an O vacancy in amorphous In-Zn oxide (In:Zn = 2:1), 168-atom sample no. 8
functional: DD-PBE0 + transition-state theory with r2SCAN prefactors
remark: a learned potential made the glass; not checked against measurements; corrected for the glass's own relaxation
base-10 logarithm of the diffusivity prefactor D0 in cm²/s in the +2 charge state, 100–400 °C: 0.8